Mn₂AgTl₃Cl₉ (P3̄m1, no. 164) by DFT (r2SCAN) → magnon stiffness constant D 342 meV Å², exchange stiffness constant 3.3 pJ/m